Formula; Space group; System; Theory; Calculated minimum direct band gap [eV]
Ga3N4Y; Pmm2, no. 25; -; TASK; 2.814
AlAs2B; P-4m2, no. 115; +0.75% biaxial strain in the (001) plane; MGGAC; 1.304